[r2SCAN ΔSCF on r2SCAN+rVV10 geometries] bare cubic TaN(100), distorted, surface Ta atom (bonded to 5 N, and to N of the adsorbate; 0.6 Å below the adsorbate-free surface's top heavy atom) beside intact adsorbed SiMe3(NHSiMe3), coverage 0.65 per nm² (remark: its lab check passed, but had no case like this; the thin slab distorts; the surface is metastable, as it has a lower form; the slab is probably too thin, so it may be 0.4 eV off; at best metastable, as a reacted form is lower): XPS chemical shift of Ta 4f7/2 from the substrate component = 0.02 eV, initial-state contribution to the Ta 4f7/2 core-level shift relative to the substrate peak = -0.03 eV, Ta 4f7/2 final-state shift vs. the substrate line = 0.05 eV
[HSE06 ΔSCF on r2SCAN+rVV10 geometries] gaseous tantalum pentabromide (TaBr5), Ta atom (bonded to 5 Br), free molecule (remark: its lab check passed, but lacked some of these elements; less sure for a transition metal in a compound): EB(Ta 4f7/2) − EB(Ta 4f7/2 of Ta bonded to 5 Cl in gas-phase TaCl5) = -0.71 eV
[r2SCAN ΔSCF on r2SCAN+rVV10 geometries] NH2/NH-terminated β-Si3N4(0001) with 6.0 NH2 nm⁻² and 6.0 NH nm⁻², Ta atom (in Cl4H5HfN3Ta; bonded to 2 N and 4 Cl) of the adsorbed product of the step Hf-N-H* + TaCl5 → Hf-N-TaCl4* + HCl (earlier: HfCl4 binds at N-H and loses Cl as HCl, then NH3 replaces the grafted group's Cl with NH2, releasing HCl (three times)), adsorption density 0.67 nm⁻² (remark: not checked against measurements; the product may have lower forms; less sure for a transition metal in a compound): EB(Ta 4f7/2) − EB(Ta 4f7/2 of Ta bonded to 5 Cl in gas-phase TaCl5) = -4.41 eV, initial-state component of the Ta 4f7/2 binding energy shift with respect to Ta coordinated by 5 Cl atoms in gaseous TaCl5 = -3.31 eV, Ta 4f7/2 BE shift due to final-state effects, referenced to Ta with 5 bonded Cl neighbors in TaCl5 vapor = -1.10 eV
[HSE06 ΔSCF on r2SCAN+rVV10 geometries] gaseous tantalum pentafluoride (TaF5), Ta atom (bonded to 5 F), isolated molecule (remark: its lab check passed, but lacked some of these elements; less sure for a transition metal in a compound): EB(Ta 4f7/2) − EB(Ta 4f7/2 of Ta bonded to 5 Cl in gas-phase TaCl5) = 2.29 eV
[r2SCAN ΔSCF on r2SCAN+rVV10 geometries] α-cristobalite SiO2(101) with 4.9 Q³ silanols/nm², Ta atom (in CH3Cl3Ta; bonded to C and 3 Cl, and to 2 O of the surface) of the adsorbed product of the step O-TaCl4* + AlMe3 → O-TaMeCl3* + AlMe2Cl (earlier: TaCl5 binds at O-H and loses Cl as HCl), adsorption density 0.61 nm⁻² (remark: not checked against measurements; the product may have lower forms; less sure for a transition metal in a compound): EB(Ta 4f7/2) − EB(Ta 4f7/2 of Ta bonded to 5 Cl in gas-phase TaCl5) = -1.02 eV, initial-state component of the Ta 4f7/2 binding energy shift with respect to Ta coordinated by 5 Cl atoms in gaseous TaCl5 = -0.41 eV, Ta 4f7/2 BE shift due to final-state effects, referenced to Ta with 5 bonded Cl neighbors in TaCl5 vapor = -0.61 eV
[r2SCAN ΔSCF on r2SCAN+rVV10 geometries] bare TiN (100) substrate, Ta atom (bonded to 5 Cl, and to N of the surface) of intact adsorbed TaCl5, adsorption density 0.86 nm⁻² (remark: not checked against measurements; less sure for a transition metal in a compound): shift in Ta 4f7/2 core ionisation energy (binding energy plus adsorbate-free surface work function) relative to tantalum attached to 5 Cl in TaCl5 gas = -6.89 eV, initial-state contribution to ΔCEBE(Ta 4f7/2) w.r.t. Ta bonded to 5 Cl in an isolated TaCl5 molecule, with the work function φ of the adsorbate-free slab added = -3.34 eV, relaxation contribution to the Ta 4f7/2 chemical shift relative to Ta bonded to 5 Cl in the free TaCl5 molecule, after addition of the adsorbate-free substrate's work function = -3.55 eV
[PBEsol ΔSCF on r2SCAN+rVV10 geometries] silicon (100) surface (2×1) whose dimers each carry one hydrogen atom and one OH group, with all the groups on the same side of the row, Ta atom (bonded to 5 N, and to O of the surface) of intact adsorbed Ta(NMe2)5, adsorption density 0.85 nm⁻² (remark: not checked against measurements; less sure for a transition metal in a compound): core-level Ta 4f7/2 binding-energy shift (relative to Ta bonded to 5 N in gaseous Ta(NMe2)5) = -0.46 eV
[r2SCAN ΔSCF on r2SCAN+rVV10 geometries] hydroxylated (-111) face of monoclinic-phase HfO2 bearing 2.3 terminal and 2.3 bridging OH groups per square nanometer, Ta atom (in C10H31N5Ta; bonded to 5 N, and to O of the surface) of reacted Ta(NMe2)5 (turned into C10H31N5Ta (with H from the slab, on Hf and O)), adsorption density 0.76 nm⁻² (remark: not checked against measurements; other products may be lower; less sure for a transition metal in a compound): core-level Ta 4f7/2 binding-energy shift (relative to Ta bonded to 5 N in gaseous Ta(NMe2)5) = 0.17 eV, initial-state part of the Ta 4f7/2 shift (relative to Ta bonded to 5 N in gaseous Ta(NMe2)5) = 1.03 eV, final-state (screening) part of the Ta 4f7/2 shift (relative to Ta bonded to 5 N in gaseous Ta(NMe2)5) = -0.86 eV
[RPBE ΔSCF on r2SCAN+rVV10 geometries] uncovered (111) face of rhodium, Ta atom (in C8H24N4Ta; bonded to 4 N, and to Rh of the surface) of reacted Ta(NMe2)5 (split into C8H24N4Ta (on Rh) and C2H6N (on Rh)), adsorption density 1.01 nm⁻² (remark: not checked against measurements; other products may be lower; less sure for a transition metal in a compound): core-level Ta 4f7/2 binding-energy shift (relative to Ta bonded to 5 N in gaseous Ta(NMe2)5, after adding the adsorbate-free surface's work function) = -0.19 eV
[PBEsol ΔSCF on r2SCAN+rVV10 geometries] bare CoSi2(111), ending in a Si-Co-Si trilayer, Ta atom (in C8H24N4Ta; bonded to 4 N, and to Co and Si of the surface) of reacted Ta(NMe2)5 (split into C8H24N4Ta (on Co and Si) and C2H6N (on Si)), coverage 0.91 per nm² (remark: not checked against measurements; other products may be lower; less sure for a transition metal in a compound): core-level Ta 4f7/2 binding-energy shift (relative to Ta bonded to 5 N in gaseous Ta(NMe2)5, after adding the adsorbate-free surface's work function) = 0.18 eV
[r2SCAN ΔSCF on r2SCAN+rVV10 geometries] (2×2)-O_fcc/Ir(111) at θ_O = 0.25, Ta atom (bonded to 5 Cl, and to O of the surface) of intact adsorbed TaCl5, adsorption density 0.98 nm⁻² (remark: not checked against measurements; at best metastable, as a reacted form is lower; a bond of the surface opens; less sure for a transition metal in a compound): shift in Ta 4f7/2 core ionisation energy (binding energy plus adsorbate-free surface work function) relative to tantalum attached to 5 Cl in TaCl5 gas = -3.23 eV, initial-state contribution to ΔCEBE(Ta 4f7/2) w.r.t. Ta bonded to 5 Cl in an isolated TaCl5 molecule, with the work function φ of the adsorbate-free slab added = -0.99 eV, relaxation contribution to the Ta 4f7/2 chemical shift relative to Ta bonded to 5 Cl in the free TaCl5 molecule, after addition of the adsorbate-free substrate's work function = -2.24 eV
[r2SCAN ΔSCF on r2SCAN+rVV10 geometries] am-Al2O3 with a surface OH concentration of 7.2 per nm², Ta atom (bonded to 5 F, and to 3 O of the surface) of intact adsorbed TaF5, adsorption density 0.90 nm⁻² (remark: not checked against measurements; one small patch, and a learned potential made the glass; the surface is metastable, as it has a lower form; a bond of the surface opens; less sure for a transition metal in a compound): EB(Ta 4f7/2) − EB(Ta 4f7/2 of Ta bonded to 5 F in gas-phase TaF5) = -3.29 eV, initial-state component of the Ta 4f7/2 binding energy shift with respect to Ta coordinated by 5 F atoms in gaseous TaF5 = -1.70 eV, Ta 4f7/2 BE shift due to final-state effects, referenced to Ta with 5 bonded F neighbors in TaF5 vapor = -1.59 eV
[PBEsol ΔSCF on r2SCAN+rVV10 geometries] uncovered (111) face of copper, Ta atom (bonded to 5 F, and to Cu of the surface) of intact adsorbed TaF5, adsorption density 1.14 nm⁻² (remark: not checked against measurements; less sure for a transition metal in a compound): shift in Ta 4f7/2 core ionisation energy (binding energy plus adsorbate-free surface work function) relative to tantalum attached to 5 F in TaF5 gas = -4.08 eV